r2SCAN+rVV10 gives the pristine monoclinic HfO2(-111) slab after adding 5.3 HF per nm² as adsorbate (1.31 nm² surface cell) (remark: a rebuilt layer, which a real surface needn't reach) an E_VBM − E_vac for the upper half of the slab of -7.34 eV and a LUMO level of the upper half of the slab relative to vacuum of -2.54 eV.